{"compound": "hexagonal Al1 Ga1 Ni2 S5", "space_group": "#186", "method": "r2SCAN+rVV10", "formation energy from the elements [eV atom⁻¹]": -0.80}
{"compound": "orthorhombic Fe1 In2 Mn1 O6", "space_group": "#62", "method": "r2SCAN+U+rVV10", "modulus of rigidity (G) [GPa]": 74, "E-modulus [GPa]": 197}
{"compound": "BiGa2O5", "space_group": "Pnma", "method": "r2SCAN+rVV10", "calculated minimum direct energy gap [eV]": 0.62}
{"compound": "monoclinic Cr1 Nb1 Ru1 Se6", "space_group": "#8", "method": "r2SCAN+rVV10", "volume [Å3/atom]": 20.9}
{"compound": "tetragonal Ba2 O6 Pt1 Si1", "space_group": "#76", "method": "r2SCAN", "D_calc [g/cm³]": 5.37, "decomposition energy (negative if stable) [meV/atom]": 117, "cohesive energy per atom [eV atom⁻¹]": 5.52}
{"compound": "orthorhombic Be2 Cd3 O5", "space_group": "#29", "method": "PET-MAD, harmonic, on a structure that the potential relaxed and DFT didn't", "MLIP-predicted lowest ω_opt(Γ) (< 0 if imaginary) [cm^-1]": 25, "highest zone-centre mode wavenumber from an ML force field neglecting LO/TO splitting [cm^-1]": 986, "minimum phonon frequency over cell-doubling q-points with a machine-learned interatomic potential (negative values denote imaginary frequencies) [cm^-1]": 13, "MLIP minimum phonon frequency ω_min (negative if imaginary, otherwise 0) [cm^-1]": 0, "upper limit of the phonon spectrum predicted by an ML potential [cm^-1]": 1006, "mean phonon frequency ⟨ω⟩ (MLIP) [cm^-1]": 381}
{"compound": "Al2VO4", "space_group": "P-3m1", "method": "r2SCAN+U", "D_calc [g/cm³]": 4.15, "decomposition energy (negative if stable) [meV/atom]": 71}
{"compound": "BiGeSe4", "space_group": "P21/c", "method": "r2SCAN+rVV10", "calculated bandgap [eV]": 1.59}
{"compound": "rhombohedral Al1 Ge1 Ni4 O8", "space_group": "#160", "system": "start: HSE06", "method": "spin-polarised G0W0 from HSE06", "E(lowest unoccupied d) − E_CBM (G₀W₀/HSE06) [eV]": 0.00}
{"compound": "hexagonal As1 Fe3(21-30) surface", "space_group": "#194", "method": "r2SCAN", "workfunction [eV]": 4.33}
{"compound": "orthorhombic Mn6 Nb1 W1", "space_group": "#67", "method": "r2SCAN", "formation energy from the elements [eV atom⁻¹]": 0.01}
{"compound": "Fe2SBr2", "space_group": "C2", "method": "r2SCAN", "volume [Å3/atom]": 22.1}
{"compound": "hexagonal Bi1 Ir1 O6 Sc1", "space_group": "#188", "method": "r2SCAN+rVV10", "D_calc [g/cm³]": 7.60, "decomposition energy (negative if stable) [meV/atom]": 84, "cohesive energy per atom [eV atom⁻¹]": 5.24}
{"compound": "BiOsWO7", "space_group": "P21", "method": "HSE06", "calculated bandgap [eV]": 1.67}
{"compound": "NiAs-type VTe(10-12) surface", "space_group": "#194", "method": "r2SCAN", "surface energy [J/m2]": 0.76}
{"compound": "tetragonal Au7 Bi1 Cr1", "space_group": "#99", "method": "r2SCAN", "formation energy from the elements [eV atom⁻¹]": 0.06}
{"compound": "monoclinic Lu2 O5 Ru1", "space_group": "#15", "method": "r2SCAN", "volume [Å3/atom]": 12.3}
{"compound": "ScNbFe3Ni", "space_group": "R3m", "method": "revTPSS", "calculated bandgap [eV]": 0.00}
{"compound": "trigonal Mg2 O5 Y2", "space_group": "#164", "method": "PET-MAD, harmonic, on a structure that the potential relaxed and DFT didn't", "MLIP-predicted lowest ω_opt(Γ) (< 0 if imaginary) [cm^-1]": 105, "highest zone-centre mode wavenumber from an ML force field neglecting LO/TO splitting [cm^-1]": 582, "minimum phonon frequency over cell-doubling q-points with a machine-learned interatomic potential (negative values denote imaginary frequencies) [cm^-1]": 69, "MLIP minimum phonon frequency ω_min (negative if imaginary, otherwise 0) [cm^-1]": 0, "upper limit of the phonon spectrum predicted by an ML potential [cm^-1]": 655, "mean phonon frequency ⟨ω⟩ (MLIP) [cm^-1]": 351}
{"compound": "LiAlTe2", "space_group": "I-42d", "method": "G0W0 from r2SCAN", "calculated smallest vertical QP gap minus fundamental QP gap (G₀W₀ without e–h interaction) [eV]": 0.00}
{"compound": "tetragonal Nb2 O3 Ti1", "space_group": "#123", "method": "r2SCAN+U", "total magnetic moment per atom [μB per atom]": 0.00}
{"compound": "FeZnGaGe", "space_group": "P21/c", "method": "r2SCAN", "volume [Å3/atom]": 15.3}
{"compound": "trigonal Co1 Na1 S3 Ta1", "space_group": "#156", "method": "r2SCAN", "largest atomic magnetic moment [μ_B]": 2.06, "magnetization [T]": 0.00, "energy by which FM order is favored over the best competing order [meV per magnetic atom]": -150}
{"compound": "monoclinic Hf4 Pt1 Si5", "space_group": "#12", "method": "r2SCAN", "formation energy from the elements [eV atom⁻¹]": -0.75}